Q: What does DFT-r2SCAN give for an H atom (of a hydroxyl; nearest O at 0.997 and 1.67 Å; its O has In at 2.27 Å (which has 5 O), In at 2.31 Å (6 O), In at 2.31 Å (5 O)) at interstitial H (charge -1; as a hydroxyl; nearest metals In at 2.6 Å, In at 2.6 Å, Ga at 2.7 Å, Ga at 2.8 Å and In at 2.8 Å) in amorphous InGaZnO$_{4}$ with a low mass density of 5.24 g cm⁻³ (remark: such values missed their lab check, which had only other elements; a learned potential made the glass; metals trap two of the electrons, and in HSE06 such forms are almost never as stable as charge +1)?
A: The quadrupole coupling C_Q of ²H is 0.201 MHz and the field-gradient asymmetry η is 0.03.